single Pt adatom at an A step (with a square microfacet) of Co(0001) by transition-state theory on r2SCAN+rVV10 with RPBE's prefactor (remark: this method missed its lab check on barriers) => terrace hopping rate per path at 25 °C 8.2e+09 s⁻¹, terrace hopping rate per path at 100 °C 2.4e+10 s⁻¹, terrace hopping rate per path at 250 °C 8e+10 s⁻¹
single Ag adatom at an A step (with a square microfacet) of Zr(0001) by transition-state theory on r2SCAN+rVV10 with PBEsol's prefactor (remark: this method missed its lab check on barriers; the slab's magnetism may be an artefact; only a scale, as the barrier is under 3 kT) => terrace hopping rate per path at 100 °C 1.1e+11 s⁻¹, terrace hopping rate per path at 250 °C 2.2e+11 s⁻¹, terrace hopping rate per path at 400 °C 3.3e+11 s⁻¹
single ruthenium adatom at the B-type step edge, with its triangular microfacet, on palladium (111) by transition-state theory on RPBE with PBEsol's prefactor (remark: the same calculation in r2SCAN+rVV10 missed its lab check on barriers; the adatom is metastable, as it's lower once it enters or rearranges the surface; the slab's magnetism may be an artefact) => terrace hopping rate per path at 25 °C 5.4e+10 s⁻¹, terrace hopping rate per path at 100 °C 1.2e+11 s⁻¹
a single Mn adatom at a B step (with a triangular microfacet) of Ag(111) by transition-state theory on RPBE with r2SCAN+rVV10's prefactor (remark: the same calculation in r2SCAN+rVV10 missed its lab check on barriers; only a scale, as the barrier is under 3 kT) => terrace hopping rate per path at 25 °C 4.7e+11 s⁻¹, terrace hopping rate per path at 100 °C 6.1e+11 s⁻¹, terrace hopping rate per path at 250 °C 8.1e+11 s⁻¹, terrace hopping rate per path at 400 °C 9.5e+11 s⁻¹
Al/Al(111), single adatom at a B-type step with alternating Al and Mn edge atoms by transition-state theory on PBEsol (remark: the same calculation in r2SCAN+rVV10 missed its lab check on barriers; the added element's arrangement is assumed; only a scale, as the barrier is under 3 kT) => terrace hopping rate per path at 25 °C 1.9e+12 s⁻¹, terrace hopping rate per path at 100 °C 1.9e+12 s⁻¹, terrace hopping rate per path at 250 °C 1.9e+12 s⁻¹, terrace hopping rate per path at 400 °C 2e+12 s⁻¹
single copper adatom at the B-type step edge, with its triangular microfacet, on titanium (0001) by transition-state theory on r2SCAN+rVV10 with PBEsol's prefactor (remark: this method missed its lab check on barriers; only a scale, as the barrier is under 3 kT) => terrace hopping rate per path at 250 °C 2e+11 s⁻¹, terrace hopping rate per path at 400 °C 3.2e+11 s⁻¹
single Mg adatom at an A step (with a square microfacet) of Os(0001) by transition-state theory on r2SCAN+rVV10 (remark: this method missed its lab check on barriers) => terrace hopping rate per path at 25 °C 1.2e+11 s⁻¹
single magnesium adatom at the B-type step edge, with its triangular microfacet, on hafnium (0001) by transition-state theory on PBEsol (remark: the same calculation in r2SCAN+rVV10 missed its lab check on barriers) => terrace hopping rate per path at 25 °C 3.2e+10 s⁻¹, terrace hopping rate per path at 100 °C 8e+10 s⁻¹
single Pd adatom at an A step (with a square microfacet) of Ni(111) by transition-state theory on r2SCAN+rVV10 with RPBE's prefactor (remark: this method missed its lab check on barriers; only a scale, as the barrier is under 3 kT) => terrace hopping rate per path at 250 °C 1.6e+11 s⁻¹, terrace hopping rate per path at 400 °C 2.7e+11 s⁻¹
single bismuth adatom at the B-type step edge, with its triangular microfacet, on gold (111) by transition-state theory on PBEsol with r2SCAN+rVV10's prefactor (remark: the same calculation in r2SCAN+rVV10 missed its lab check on barriers; only a scale, as the barrier is under 3 kT) => terrace hopping rate per path at 250 °C 1.5e+11 s⁻¹, terrace hopping rate per path at 400 °C 2.5e+11 s⁻¹
Hf adatom at a close-packed Pt(100) step by transition-state theory on PBEsol with r2SCAN+rVV10's prefactor (remark: the same calculation in r2SCAN+rVV10 missed its lab check on barriers; the adatom is metastable, as it's lower once it enters or rearranges the surface) => terrace hopping rate per path at 25 °C 3.5e-15 s⁻¹, terrace hopping rate per path at 100 °C 8.7e-10 s⁻¹, terrace hopping rate per path at 250 °C 0.0012 s⁻¹, terrace hopping rate per path at 400 °C 3.1 s⁻¹
single Sb adatom at an A step (with a square microfacet) of Ru(0001) by transition-state theory on RPBE with PBEsol's prefactor (remark: the same calculation in r2SCAN+rVV10 missed its lab check on barriers) => terrace hopping rate per path at 25 °C 1.4e+09 s⁻¹, terrace hopping rate per path at 100 °C 5.9e+09 s⁻¹, terrace hopping rate per path at 250 °C 3.1e+10 s⁻¹, terrace hopping rate per path at 400 °C 7.7e+10 s⁻¹
single Cu adatom at an A step (with a square microfacet) of Re(0001) by transition-state theory on r2SCAN+rVV10 (remark: this method missed its lab check on barriers) => terrace hopping rate per path at 25 °C 2.2e+09 s⁻¹, terrace hopping rate per path at 100 °C 9e+09 s⁻¹, terrace hopping rate per path at 250 °C 4.4e+10 s⁻¹, terrace hopping rate per path at 400 °C 1.1e+11 s⁻¹
single silver adatom at the B-type step edge, with its triangular microfacet, on iridium (111) by transition-state theory on r2SCAN+rVV10 (remark: this method missed its lab check on barriers; the program warned about an electronic state) => terrace hopping rate per path at 25 °C 1.8e+10 s⁻¹, terrace hopping rate per path at 100 °C 4.2e+10 s⁻¹
a single Hf adatom at a B step (with a triangular microfacet) of Cu(111) by transition-state theory on RPBE with r2SCAN+rVV10's prefactor (remark: the same calculation in r2SCAN+rVV10 missed its lab check on barriers; the adatom is metastable, as it's lower once it enters or rearranges the surface; only a scale, as the barrier is under 3 kT) => terrace hopping rate per path at 25 °C 1.9e+11 s⁻¹, terrace hopping rate per path at 100 °C 2.9e+11 s⁻¹, terrace hopping rate per path at 250 °C 4.7e+11 s⁻¹, terrace hopping rate per path at 400 °C 6.2e+11 s⁻¹
single Au adatom at an A step (with a square microfacet) of Rh(111) by transition-state theory on RPBE with PBEsol's prefactor (remark: the same calculation in r2SCAN+rVV10 missed its lab check on barriers; only a scale, as the barrier is under 3 kT) => terrace hopping rate per path at 250 °C 1.1e+11 s⁻¹, terrace hopping rate per path at 400 °C 1.9e+11 s⁻¹